Computed values

Q: What does r²SCAN+rVV10 give for a freestanding (110)-oriented rutile TiO2 (P42/mnm) film 6 cation layers thick (2×1 cell, bare, doped with 1 Zn for Ti and 1 O vacancy per 38 Å² cell, dopants in the second cation layer) (remark: not checked against measurements)?
A: The solution energy (taking up wurtzite ZnO and giving off rutile TiO2) is 1.949 eV per Zn and the ΔE_vac(doped) − ΔE_vac(undoped) with ΔE_vac taken as dopant-side face minus far face is 0.48 eV.

Q: What does one-shot HSE06 on r²SCAN+rVV10 orbitals and geometries give for a free-standing (001) film of 6 cation layers cut from polar orthorhombic (Pca21) Hf0.5Zr0.5O2 (polar axis c, Hf and Zr in alternate planes, 1×2 cell, with 2 × (OH⁻ added on the positive face and H⁺ added on the negative face), doped with 1 Zn for Hf and 1 O vacancy per 53 Å² cell, dopants in the outermost cation layer at the polarization's positive face) (remark: not checked against measurements; the doped film is only metastable)?
A: The doping energy with wurtzite ZnO as Zn reservoir and monoclinic HfO2 as product phase is 0.365 eV per Zn.